DFT results

Within r2SCAN meta-GGA, amorphous (In2O3)0.429(MgO)0.4(ZnO)0.1(GeO2)0.071 (remark: a learned potential made the glass) is found to have a static dielectric constant of 13.3.